First-principles data

With HSEsol, we obtain for Sc4Se3Si (I4/mmm) a density of states within about 0.2 eV of the Fermi level of 0.325 states/eV per atom.
Calculations on InCrGaF6 (C2) with DFT-HSE06 yield a computed widest gap near the Fermi level of 3.585 eV, a computed gap between filled and empty levels of 3.585 eV and a largest spin moment on one atom of 3.362 μB.
With DFT-PBEsol, we obtain for the (100) surface of ZrRh2 (Pnma) (8.3 Å film) a work function of 4.0 eV.
With DFT-PBEsol, we obtain for the Ba2NiO4(0 0 1) surface (I4/mmm) (12.9 Å film) a work function of 3.1 eV.
Calculations on the GeSc4Te4(1 1 0) surface (C2/m) (15.1 Å film) with DFT-r2SCAN yield a surface energy of 1.0 J/m2.
With r2SCAN+D3(BJ)-ATM, we obtain for Mg2CuAs2O8 (P-1) (remark: doubtful) a hole mass (harmonic mean over directions) of 3.387 m_e.
Calculations on the ordered Mg0.2Cd0.8Se(0 1 0) surface (Cm) (4.3 Å film) with DFT-HSE06 yield a computed band gap of 3.0 eV.
Calculations on Au3Ag4 (C2/m) with DFT-PBEsol yield a volume of 17 Å³/atom.
Calculations on In replacing Ag (In_Ag) in AgTa8 (I4/mmm) (1 in 5) with DFT-HSE06 yield a density of states within about 0.4 eV of the Fermi level of 0.690 states/eV per atom.
With vdW-DF-C09, we obtain for AsGaSiTe (P3m1) (remark: doubtful: it includes the strain energy of another functional's geometry) an energy of formation of -0.1 eV/atom.
Calculations on the (100) surface of Hf2TiCrN4 (I-4m2) (8.8 Å film) with WC yield a density of states within about 0.2 eV of the Fermi level of 0.349 states/eV per atom, a spin polarisation near the Fermi level of 16.03 % and a largest spin moment on one atom of 3.435 μB.
Calculations on YCoSb2 (P4/nmm) with optB88-vdW yield a density of states within about 0.2 eV of the Fermi level of 0.567 states/eV per atom, a spin polarisation near the Fermi level of 11.35 % and a largest spin moment on one atom of 0.819 μB.
Calculations on Sn replacing As (Sn_As) in AsPb3Zr5 (P63/mcm) (1 in 4) with DFT-HSE06 yield a substitution energy of 2.0 eV.
With DFT-HSE06, we obtain for Bi2O5Sr2 (Pnma) a computed widest gap near the Fermi level of 3.257 eV and a computed gap between filled and empty levels of 3.257 eV.
Calculations on a neutral F vacancy defect (Vac_F) in F6Na2Ru (P-31m) (27-atom cell) with DFT-HSE06 yield a density of states within about 0.4 eV of the Fermi level of 0.005 states/eV per atom, a net spin moment of the cell of 7 μB and a largest spin moment on one atom of 2.020 μB.
Calculations on the AgSe4Te(1 1 0) surface (P2/c) (11.9 Å film) with WC yield a computed band gap of 0.0 eV.
With Stillinger-Weber (force field), we obtain for the (110) surface of Zn2SeTe (I-42d) (10.4 Å film) a surface energy of 0.8 J/m2.
With DFT-PBEsol, we obtain for W4MoSi10 (Immm) a density of states within about 0.4 eV of the Fermi level of 0.124 states/eV per atom.
Calculations on the Ir8Nb(1 0 0) surface (I4/mmm) (8.2 Å film) with MACE-MPA-0 (machine-learned potential) yield a surface energy of 2.8 J/m2.
Calculations on the Au4MgYZn2(11-20) surface (R-3m) (11.2 Å film) with DFT-PBEsol (remark: doubtful) yield a density of states within about 0.2 eV of the Fermi level of 0.484 states/eV per atom.
Calculations on BaF6Si (Fm-3m) with r2SCAN-L yield a computed band gap of 7.2 eV.
With HSE06+D3(BJ), we obtain for Sb substituting for Te in HfVS2Te2 (P2/m) (1 in 8) (remark: doubtful: it includes the strain energy of another functional's geometry) a substitution energy of 1.1 eV.
With rev-vdW-DF2, we obtain for Al2GaInSe3Te (Pm) a mean electron mass of 0.13 m_e.
Calculations on Ge substituting for Al in LaGa2Al2 (I4/mmm) (25% Ge) with DFT-r2SCAN yield a density of states within about 0.4 eV of the Fermi level of 0.426 states/eV per atom.